1. (010)-oriented Y₂CrB₆ surface (Pbam): r2SCAN meta-GGA surface formation energy 2.51 J m-2
2. Cs₂Ti₅O₁₀ (Cmcm): r2SCAN meta-GGA mass density 4.02 g/cm^3, energy relative to the most stable decomposition products 9 meV atom⁻¹, E_coh per atom 6.19 eV atom⁻¹, N(EF) 0.17 per eV per atom
3. LaSbS₃ (P2₁/c): r2SCAN+rVV10 magnetic moment per atom 0.00 μB per atom
4. LiSrCaAlSbSe₂ (R3̄m): HSE06 hybrid DFT theoretical minimum direct energy gap 2.19 eV, theoretical band gap with SOC 1.38 eV